Calculated properties

Within r²SCAN, an H atom (neighbours In at 1.83 Å (which has 3 O), In at 1.97 Å (5 O); nearest O at 2.67 and 2.69 Å) at an O vacancy holding one H (charge +1; as H on metal; the missing O was bonded to 2 In and 1 Zn; nearest metals Zn at 2.1 Å, In at 2.1 Å, In at 2.1 Å, Ga at 3.0 Å and Zn at 3.5 Å) in amorphous InGaZnO4 (cooled at 3 K/ps) (remark: such values missed their lab check, which had only other elements; a learned potential made the glass) is found to have a quadrupole coupling C_Q of ²H of 0.060 MHz and a field-gradient asymmetry η of 0.24.
An H atom (neighbours In at 1.82 Å (which has 5 O), Zn at 1.99 Å (4 O); nearest O at 2.64 and 2.67 Å) at an O vacancy holding two H (charge 0; as two H on metals; the missing O was bonded to 2 In and 1 Zn; nearest metals In at 2.1 Å, In at 2.1 Å, Zn at 2.2 Å, In at 3.2 Å and Zn at 3.2 Å) in amorphous 5:1:3 indium-gallium-zinc oxide was studied in HSE06 on r²SCAN geometries (remark: such values missed their lab check, which had only other elements; a learned potential made the glass), where its quadrupole coupling C_Q of ²H equals 0.053 MHz and its field-gradient asymmetry η equals 0.20.
An H atom (of a hydroxyl; nearest O at 0.987 and 1.83 Å; its O has In at 2.25 Å (which has 6 O), In at 2.25 Å (6 O), In at 2.45 Å (5 O)) at an O vacancy holding two H (charge +2; as one H on metal and a hydroxyl; the missing O was bonded to 3 In; nearest metals In at 2.1 Å, In at 2.1 Å, In at 2.3 Å, In at 3.4 Å and In at 3.6 Å) in a-InZnO (In:Zn = 5:1) was studied in LAK on r²SCAN geometries (remark: such values missed their lab check, which had only other elements; a learned potential made the glass; includes a lasting rearrangement of the glass), where its quadrupole coupling C_Q of ²H equals 0.231 MHz and its field-gradient asymmetry η equals 0.08.
Within LAK on r²SCAN geometries, an H atom (of a hydroxyl; nearest O at 0.972 and 2.23 Å; its O has Zn at 2.03 Å (which has 4 O), Zn at 2.12 Å (4 O), Zn at 2.13 Å (4 O)) at interstitial H (charge +1; as a hydroxyl; nearest metals Zn at 2.5 Å, Zn at 2.5 Å, Zn at 2.5 Å, Zn at 2.9 Å and Ga at 2.9 Å) in a-GaZnO (Ga:Zn = 1:2) (remark: such values missed their lab check, which had only other elements; a learned potential made the glass) is found to have a quadrupole coupling C_Q of ²H of 0.281 MHz and a field-gradient asymmetry η of 0.04.
An H atom (neighbours In at 1.78 Å (which has 5 O), In at 2.16 Å (4 O); nearest O at 2.42 and 2.60 Å; H at 2.09 Å) at an O vacancy holding two H (charge 0; as two H on metals; the missing O was bonded to 4 In; nearest metals In at 1.8 Å, In at 2.4 Å, In at 2.5 Å, In at 3.1 Å and In at 3.7 Å) in am-In$_2$O$_3$ was studied in HSE06 on r²SCAN geometries (remark: such values missed their lab check, which had only other elements; a learned potential made the glass), where its quadrupole coupling C_Q of ²H equals 0.053 MHz and its field-gradient asymmetry η equals 0.14.
Within HSE06 on r²SCAN geometries, an H atom (neighbours Zn at 1.64 Å (which has 3 O), Ga at 2.02 Å (4 O); nearest O at 2.39 and 2.65 Å) at an O vacancy holding one H (charge -1; as H on metal; the missing O was bonded to 1 In, 1 Ga and 2 Zn; nearest metals In at 1.7 Å, In at 2.1 Å, Zn at 2.2 Å, Ga at 2.7 Å and Zn at 3.2 Å) in amorphous 1:1:2 indium-gallium-zinc oxide (remark: such values missed their lab check, which had only other elements; a learned potential made the glass; metals trap two of the electrons, and in HSE06 such forms are almost never as stable as charge +1; includes a lasting rearrangement of the glass) is found to have a quadrupole coupling C_Q of ²H of 0.059 MHz and a field-gradient asymmetry η of 0.25.
Within r²SCAN, an H atom (neighbours Ga at 1.59 Å (which has 3 O), Zn at 1.77 Å (3 O); nearest O at 2.73 and 2.84 Å) at an O vacancy holding two H (charge 0; as two H on metals; the missing O was bonded to 2 Ga and 1 Zn; nearest metals Ga at 1.7 Å, Zn at 1.9 Å, Ga at 2.9 Å, Zn at 3.4 Å and Zn at 3.6 Å) in amorphous Ga-Zn oxide (Ga:Zn = 1:5) (remark: such values missed their lab check, which had only other elements; a learned potential made the glass; includes a lasting rearrangement of the glass) is found to have a quadrupole coupling C_Q of ²H of 0.090 MHz and a field-gradient asymmetry η of 0.15.
An H atom (neighbours Ga at 1.70 Å (which has 3 O), Ga at 1.70 Å (3 O); nearest O at 2.69 and 2.73 Å) at an O vacancy holding one H (charge +1; as H on metal; the missing O was bonded to 1 In and 2 Ga; nearest metals Ga at 1.7 Å, Ga at 1.9 Å, In at 2.2 Å, Ga at 3.4 Å and In at 3.4 Å) in amorphous 1:4:1 indium-gallium-zinc oxide was studied in HSE06 on r²SCAN geometries (remark: such values missed their lab check, which had only other elements; a learned potential made the glass), where its quadrupole coupling C_Q of ²H equals 0.079 MHz and its field-gradient asymmetry η equals 0.20.
An H atom (neighbours Ga at 1.65 Å (which has 3 O), Zn at 1.83 Å (3 O); nearest O at 2.53 and 2.87 Å) at an O vacancy holding two H (charge 0; as two H on metals; the missing O was bonded to 2 Ga and 2 Zn; nearest metals Ga at 1.9 Å, Zn at 2.3 Å, Zn at 2.7 Å, Zn at 3.0 Å and Ga at 3.0 Å) in a-GaZnO (Ga:Zn = 1:1) was studied in r²SCAN (remark: such values missed their lab check, which had only other elements; a learned potential made the glass), where its quadrupole coupling C_Q of ²H equals 0.047 MHz and its field-gradient asymmetry η equals 0.79.
Within HSE06 on r²SCAN geometries, an H atom (neighbours Ga at 1.63 Å (which has 4 O), In at 1.91 Å (5 O); nearest O at 2.32 and 2.42 Å) at interstitial H (charge -1; as H on metal; nearest metals Ga at 1.6 Å, In at 1.9 Å, Ga at 2.7 Å, Zn at 3.1 Å and Ga at 3.2 Å) in amorphous 2:2:1 indium-gallium-zinc oxide (remark: such values missed their lab check, which had only other elements; a learned potential made the glass; usually not the lowest form at this charge) is found to have a quadrupole coupling C_Q of ²H of 0.088 MHz and a field-gradient asymmetry η of 0.09.
Within HSE06 on r²SCAN geometries, an H atom (neighbours Ga at 1.54 Å (which has 3 O); nearest O at 2.81 and 2.85 Å) at an O vacancy holding one H (charge +1; as H on metal; the missing O was bonded to 3 Ga; nearest metals Ga at 1.7 Å, Ga at 2.5 Å, Ga at 2.6 Å, Ga at 3.6 Å and Ga at 3.6 Å) in amorphous Ga2O3 (remark: such values missed their lab check, which had only other elements; a learned potential made the glass; includes a lasting rearrangement of the glass) is found to have a quadrupole coupling C_Q of ²H of 0.079 MHz and a field-gradient asymmetry η of 0.03.
An H atom (of a hydroxyl; nearest O at 0.980 and 1.76 Å; its O has Zn at 1.93 Å (which has 4 O), Zn at 1.98 Å (4 O)) at interstitial H (charge -1; as a hydroxyl; nearest metals Zn at 2.4 Å, Zn at 2.5 Å, Zn at 2.6 Å, Ga at 2.6 Å and Zn at 3.0 Å) in amorphous In-Ga-Zn oxide (In:Ga:Zn = 1:3:6) was studied in LAK on r²SCAN geometries (remark: such values missed their lab check, which had only other elements; a learned potential made the glass; metals trap two of the electrons, and in HSE06 such forms are almost never as stable as charge +1; includes a lasting rearrangement of the glass), where its quadrupole coupling C_Q of ²H equals 0.241 MHz and its field-gradient asymmetry η equals 0.07.
Within r²SCAN, an H atom (neighbours Ga at 1.54 Å (which has 3 O); nearest O at 2.35 and 2.64 Å; H at 2.21 Å) at an O vacancy holding two H (charge 0; as two H on metals; the missing O was bonded to 1 In and 2 Ga; nearest metals Ga at 1.9 Å, Ga at 2.0 Å, In at 2.2 Å, In at 3.5 Å and Ga at 3.7 Å) in a-InGaO (In:Ga = 1:1) (remark: such values missed their lab check, which had only other elements; a learned potential made the glass) is found to have a quadrupole coupling C_Q of ²H of 0.086 MHz and a field-gradient asymmetry η of 0.14.
Within HSE06 on r²SCAN geometries, an H atom (neighbours Ga at 1.68 Å (which has 3 O), Ga at 1.89 Å (4 O); nearest O at 2.67 and 2.71 Å) at an O vacancy holding one H (charge -1; as H on metal; the missing O was bonded to 1 In and 2 Ga; nearest metals Ga at 1.8 Å, Ga at 2.0 Å, Ga at 2.8 Å, In at 3.0 Å and Zn at 3.3 Å) in amorphous 1:3:2 indium-gallium-zinc oxide (remark: such values missed their lab check, which had only other elements; a learned potential made the glass; metals trap two of the electrons, and in HSE06 such forms are almost never as stable as charge +1; includes a lasting rearrangement of the glass) is found to have a quadrupole coupling C_Q of ²H of 0.073 MHz and a field-gradient asymmetry η of 0.18.
An H atom (of a hydroxyl; nearest O at 0.979 and 2.02 Å; its O has Ga at 1.83 Å (which has 4 O), In at 2.16 Å (6 O)) at interstitial H (charge -1; as a hydroxyl; nearest metals Ga at 2.3 Å, In at 2.6 Å, Ga at 2.7 Å, In at 3.0 Å and Ga at 3.5 Å) in a-InGaO (In:Ga = 2:1) was studied in LAK on r²SCAN geometries (remark: such values missed their lab check, which had only other elements; a learned potential made the glass; it may ionize in a larger cell; metals trap two of the electrons, and in HSE06 such forms are almost never as stable as charge +1; includes a lasting rearrangement of the glass), where its quadrupole coupling C_Q of ²H equals 0.252 MHz and its field-gradient asymmetry η equals 0.06.
An H atom (of a hydroxyl; nearest O at 0.967 and 2.26 Å; its O has Zn at 2.01 Å (which has 6 O), In at 2.18 Å (5 O), In at 2.36 Å (6 O)) at interstitial H (charge +1; as a hydroxyl; nearest metals Zn at 2.4 Å, In at 2.5 Å, Ga at 2.6 Å, Ga at 2.9 Å and In at 2.9 Å) in amorphous 3:1:2 indium-gallium-zinc oxide was studied in LAK on r²SCAN geometries (remark: such values missed their lab check, which had only other elements; a learned potential made the glass; includes a lasting rearrangement of the glass), where its quadrupole coupling C_Q of ²H equals 0.298 MHz and its field-gradient asymmetry η equals 0.05.